Computed values

Compound & Symmetry & Case & Method & Remark & net magnetic moment of the vacancy supercell relative to the pristine supercell [μ_B] \\
\hline
InIrZn & Pmmm & neutral Va$_{\mathrm{In}}$ & r²SCAN & - & 0.00 \\
Ag3AsSe4 & Pmn21 & neutral Ag vacancy & r2SCAN+rVV10 & - & 0.00 \\
WC-type molybdenum mononitride & P$\bar{6}$m2 & neutral Va$_{\mathrm{N}}$ & r²SCAN & - & 0.00 \\
RbErSeO3Cl2 & P21/c & neutral oxygen-site vacancy & r²SCAN & 4f moments left out & 0.00 \\
α-strontium metasilicate & - & neutral Va$_{\mathrm{O}}$ & HSEsol & - & 0.00 \\
HgSnTe4Tl2 & I-42m & neutral Sn vacancy & r2SCANh & - & 0.00 \\
InY$_{2}$ & P6$_{3}$/mmc & neutral Va$_{\mathrm{In}}$ & GGA-PBEsol & - & 0.00 \\
N$_{2}$SrZr & R$\bar{3}$m & neutral Va$_{\mathrm{N}}$ & r²SCAN & unsure & 0.00 \\
ordered ZnSe$_{0.2}$S$_{0.8}$ & I$\bar{4}$m2 & neutral Va$_{\mathrm{Zn}}$ & r2SCAN+rVV10 & - & 0.00 \\
GeInSe & R$\bar{3}$m & neutral Va$_{\mathrm{Se}}$ & r2SCAN+rVV10 & - & 0.00 \\
CoNiSi & Pnma & neutral Va$_{\mathrm{Co}}$ & r²SCAN & - & 1.76 \\
orthorhombic MgSiN2 & Pna21 & neutral N vacancy & r²SCAN & - & 1 \\